Within rev-vdW-DF2, Rh(acac)(CO)2 adsorbed on Rh(211) precovered with 1.7 acac per nm² (1.78 nm² cell, acac: acetylacetonate) is found to have a shortest Rh(adsorbate)–Rh(surface) bond length of 2.65 Å, a minimum bond length from adsorbed-species carbon to surface rhodium of 1.92 Å, a maximum C-C bond length within the adsorbate of 1.51 Å, a d$_{max}$(Rh-O) within the adsorbate of 2.06 Å, a d$_{max}$(C-O) within the adsorbate of 1.29 Å and a d_Rh–C of the adsorbed species of 2.05 Å.